Calculations on a Ga atom (neighbours O at 1.80, 1.86 and 1.88 Å; H at 1.64 Å; nearest metal Zn at 2.98 Å; 1.64 Å from the defect) at an O vacancy holding two H (charge +2; as one H on metal and a hydroxyl; the missing O was bonded to 2 Ga and 1 Zn; nearest metals Ga at 1.7 Å, Ga at 1.9 Å, In at 4.0 Å, Ga at 4.0 Å and Zn at 4.2 Å) in amorphous InGaZnO4 of low density (5.24 g/cm³) with LAK on r²SCAN geometries (remark: such values missed their lab check; a learned potential made the glass; the sign means little, as η is near 1) yield a C_Q (e²qQ/h) of ⁷¹Ga of 13.4 MHz and a η<sub>Q</sub> of 0.92.

With LAK on r²SCAN geometries, we obtain for a Ga atom (bonded to 5 O; 3.35 Å from the defect) at interstitial H (charge +1; as a hydroxyl; nearest metals Ga at 2.4 Å, Ga at 2.6 Å, Ga at 2.6 Å, Ga at 3.1 Å and Ga at 3.4 Å) in Ga<sub>2</sub>O<sub>3</sub> (amorphous) (remark: such values missed their lab check; a learned potential made the glass; includes a lasting rearrangement of the glass) a C_Q (e²qQ/h) of ⁷¹Ga of -7.2 MHz.

With LAK on r²SCAN geometries, we obtain for a Ga atom (bonded to 4 O; 2.31 Å from the defect) at an O vacancy holding two H (charge +2; as one H on metal and a hydroxyl; the missing O was bonded to 3 Ga; nearest metals Ga at 2.0 Å, Ga at 2.2 Å, Ga at 2.6 Å, Ga at 3.2 Å and Ga at 3.4 Å) in indium gallium oxide (amorphous, 1 In per 5 Ga) (remark: such values missed their lab check; a learned potential made the glass; the sign means little, as η is near 1) a C_Q (e²qQ/h) of ⁷¹Ga of -6.4 MHz.

Calculations on a Ga atom (bonded to 5 O at 1.86 to 2.03 Å) in amorphous In-Ga-Zn oxide (In:Ga:Zn = 1:3:6) (defect-free, quenched sample 2) with r²SCAN with semicore states (remark: such values missed their lab check; a learned potential made the glass) yield a C_Q (e²qQ/h) of ⁷¹Ga of -14.4 MHz.

Calculations on a Ga atom (bonded to 5 O; 2.57 Å from the defect) at interstitial H (charge -1; as a hydroxyl; nearest metals Ga at 2.5 Å, Ga at 2.6 Å, Ga at 2.6 Å, Ga at 2.6 Å and In at 2.6 Å) in amorphous InGaZnO_x (In/Ga/Zn molar ratio 1/2/1) with HSE06 on r²SCAN geometries (remark: such values missed their lab check; a learned potential made the glass; metals trap two of the electrons, and in HSE06 such forms are almost never as stable as charge +1) yield a C_Q (e²qQ/h) of ⁷¹Ga of -23.5 MHz.

Calculations on a Ga atom (bonded to 4 O at 1.84 to 1.85 Å) in amorphous InGaZnO_x (In/Ga/Zn molar ratio 2/3/1) (quenched sample no. 2, free of defects) with r²SCAN with semicore states (remark: such values missed their lab check; a learned potential made the glass) yield a C_Q (e²qQ/h) of ⁷¹Ga of 12.2 MHz.

Calculations on a Ga atom (bonded to 4 O; 3.30 Å from the defect) at an O vacancy holding one H (charge -1; as H on metal; the missing O was bonded to 1 Ga and 2 Zn; nearest metals Zn at 1.6 Å, Zn at 1.7 Å, Zn at 2.1 Å, Zn at 2.2 Å and Zn at 3.3 Å) in amorphous InGaZnO_x (In/Ga/Zn molar ratio 1/1/4) with HSE06 on r²SCAN geometries (remark: such values missed their lab check; a learned potential made the glass; it may ionize in a larger cell; metals trap two of the electrons, and in HSE06 such forms are almost never as stable as charge +1; includes a lasting rearrangement of the glass) yield a C_Q (e²qQ/h) of ⁷¹Ga of -7.8 MHz.

Calculations on a Ga atom (bonded to 5 O; 3.57 Å from the defect) at interstitial H (charge -1; as H on metal; nearest metals Zn at 1.9 Å, In at 1.9 Å, Ga at 2.6 Å, In at 2.8 Å and Zn at 2.8 Å) in amorphous In-Ga-Zn oxide (In:Ga:Zn = 1:3:2) with r2SCAN (remark: such values missed their lab check; a learned potential made the glass; usually not the lowest form at this charge; includes a lasting rearrangement of the glass; the sign means little, as η is near 1) yield a C_Q (e²qQ/h) of ⁷¹Ga of 14.6 MHz and a η<sub>Q</sub> of 0.98.